Computed values

Formula, Symmetry, Functional, V/N [A^3/atom]
tetragonal Fe2NbLiSiP, No. 129, r²SCAN, 13.9